Computed values

[HSE06 on r2SCAN geometries] InGaZnO4 (amorphous, low density, 4.75 g/cm³), Zn atom (with a share of the trapped electrons; neighbours O at 1.87 and 1.95 Å; nearest metal Ga at 2.51 Å; 1.34 Å from the defect) at an O vacancy (charge 0; the missing O was bonded to 2 Ga and 1 Zn; nearest metals Zn at 1.3 Å, Ga at 1.6 Å, Ga at 1.7 Å, Ga at 3.5 Å and In at 3.8 Å) (remark: such values missed their lab check; a learned potential made the glass): electric quadrupole interaction constant C_Q(⁶⁷Zn) = 44.6 MHz, quadrupole asymmetry parameter η = 0.34